tetragonal PbSe in I4/mmm / r2SCAN+rVV10 / ΔHf: -0.6 eV atom⁻¹ [measured: PbSe (Fm-3m): formation enthalpy = -99.997 kJ/mol]
hexagonal TiTaGaN in P-6m2 / DFT-r2SCAN / real permittivity ε′ at 633 nm: 5.0 / imaginary part of the dielectric function at 633 nm: 19